Computed values

tetragonal SrNiN (space group P4_2/mmc) | HSE06 hybrid DFT | maximum magnitude of the atomic-sphere moment μ(Ni) 0.72 μB | maximum magnitude of the atomic-sphere moment μ(N) 0.34 μB